[BEEF-vdW on rescaled rev-vdW-DF2 geometries] O at a subsurface interstitial site of Cu(111), 2.0 O atoms/nm², most stable site 2.15 to 4.3 Å deep (remark: the same calculation in rev-vdW-DF2 missed its lab check on pure metals): absorption energy (O taken from gaseous H2O minus H2, negative if exothermic) = 2.38 eV, energy relative to O on the surface = 1.59 eV
[r2SCAN+rVV10 on rescaled rev-vdW-DF2 geometries] subsurface F_i in WSi2(112) (tetragonal, Si termination), 1.2 F atoms/nm², most stable site up to 2.15 Å deep (remark: the same calculation in rev-vdW-DF2 missed its lab check on pure metals): absorption energy (F taken from gaseous HF minus ½ H2, negative if exothermic) = 2.36 eV, energy relative to F on the surface = 4.37 eV
[RPBE on rescaled rev-vdW-DF2 geometries] subsurface interstitial N under the Ir(111) surface, 1.7 N atoms/nm², most stable site 2.15 to 4.3 Å deep (remark: the same calculation in rev-vdW-DF2 missed its lab check on pure metals): absorption energy (N taken from gaseous NH3 minus 3/2 H2, negative if exothermic) = 3.99 eV, energy relative to N on the surface = 3.10 eV
[r2SCAN+rVV10 on rescaled rev-vdW-DF2 geometries] atomic fluorine occupying a subsurface interstice of the stepped Mo(321) facet, 1.8 F atoms/nm², most stable site up to 2.15 Å deep (remark: the same calculation in rev-vdW-DF2 missed its lab check on pure metals; a host atom moved far off its site): absorption energy (F taken from gaseous HF minus ½ H2, negative if exothermic) = 3.42 eV, energy relative to F on the surface = 5.60 eV
[RPBE on rescaled rev-vdW-DF2 geometries] C at a subsurface interstitial site of Ru(0001), 1.7 C atoms/nm², most stable site up to 2.15 Å deep (remark: the same calculation in rev-vdW-DF2 missed its lab check on pure metals): absorption energy (C taken from gaseous CH4 minus 2 H2, negative if exothermic) = 2.64 eV, energy relative to C on the surface = 1.21 eV
[BEEF-vdW on rescaled rev-vdW-DF2 geometries] subsurface F_i beneath Al/Ir-terminated IrAl(110), 2.0 F atoms/nm², most stable site 2.15 to 4.3 Å deep (remark: the same calculation in rev-vdW-DF2 missed its lab check on pure metals): absorption energy (F taken from gaseous HF minus ½ H2, negative if exothermic) = 4.69 eV
[rev-vdW-DF2] subsurface P_i beneath Al/Sc-terminated Al3Sc(111), 1.1 P atoms/nm², most stable site up to 2.15 Å deep (remark: this method missed its lab check on pure metals; a host atom moved far off its site; metastable, as a structure with a displaced host atom lies over 1 eV lower): absorption energy (P taken from gaseous PH3 minus 3/2 H2, negative if exothermic) = 0.14 eV, energy relative to P on the surface = 1.50 eV
[RPBE on rescaled rev-vdW-DF2 geometries] subsurface C_i beneath Co/Si-terminated CoSi2(110), 1.2 C atoms/nm², most stable site up to 2.15 Å deep (remark: the same calculation in rev-vdW-DF2 missed its lab check on pure metals): absorption energy (C taken from gaseous CH4 minus 2 H2, negative if exothermic) = 3.18 eV, energy relative to C on the surface = 0.54 eV
[rev-vdW-DF2] interstitial F atom beneath the C54-TiSi2(111) surface with Si termination, axes a < b < c, 1.5 F atoms/nm², most stable site up to 2.15 Å deep (remark: this method missed its lab check on pure metals; the clean surface is partly reconstructed): absorption energy (F taken from gaseous HF minus ½ H2, negative if exothermic) = 1.77 eV, energy relative to F on the surface = 2.94 eV